Computed values

Task: estimate the B2GP-PLYP-D3(BJ)//ωB97X-D3(BJ) result for dissociative electron capture by InCl2(OSiH3) in the gas phase giving InCl2 + SiH3O⁻ (remark: not checked against measurements).
Answer: thermodynamic threshold energy at 0 K 0.52 eV

Task: estimate the PBE0-D3(BJ)//ωB97X-D3(BJ) result for the gas-phase ion-pair formation e⁻ + TaMe4 → TaMe3⁺ + CH3⁻ + e⁻ (remark: not checked against measurements; a structure keeps a stray imaginary mode).
Answer: thermodynamic threshold energy at 0 K 9.20 eV

Task: estimate the B2GP-PLYP-D3(BJ)//ωB97X-D3(BJ) result for the gas-phase dissociative ionization e⁻ + ZrCpF3 → ZrCpF2⁺ + F + 2 e⁻ (remark: not checked against measurements).
Answer: thermodynamic threshold energy at 0 K 13.22 eV

Q: What does r²SCAN-D4//ωB97X-D3(BJ) give for the gas-phase electron-impact dissociative ionization YBr2 + e⁻ → Br⁺ + YBr + 2e⁻ (remark: not checked against measurements)?
A: The thermodynamic threshold energy at 0 K is 16.60 eV.

Task: estimate the r²SCAN-D4//ωB97X-D3(BJ) result for the gas-phase dissociative ionization e⁻ + MoO2(OEt) → MoO(OEt) + O⁺ + 2 e⁻ (remark: not checked against measurements).
Answer: thermodynamic threshold energy at 0 K 20.25 eV

Q: What does r²SCAN-D4//ωB97X-D3(BJ) give for the gas-phase ion-pair formation e⁻ + MoCl4(NCMe)2 → MoCl3(NCMe)2⁺ + Cl⁻ + e⁻ (NCMe: acetonitrile) (remark: not checked against measurements)?
A: The thermodynamic threshold energy at 0 K is 5.37 eV.

Q: What does B2GP-PLYP-D3(BJ)//ωB97X-D3(BJ) give for the gas-phase dissociative ionization e⁻ + GaH3(NHMe2) → GaH2(NHMe2)⁺ + H + 2 e⁻ (remark: not checked against measurements)?
A: The thermodynamic threshold energy at 0 K is 8.79 eV.

Task: estimate the r²SCAN-D4//ωB97X-D3(BJ) result for the gas-phase dissociative electron attachment e⁻ + Zr(vinyl)Cl3 → Zr(vinyl)Cl2⁻ (rearranged) + Cl (remark: not checked against measurements).
Answer: thermodynamic threshold energy at 0 K 2.77 eV